{"compound": "TaBr2Cl3", "space_group": "Pmmn, #59", "method": "rev-vdW-DF2", "magnetic moment [μB/atom]": 0.0}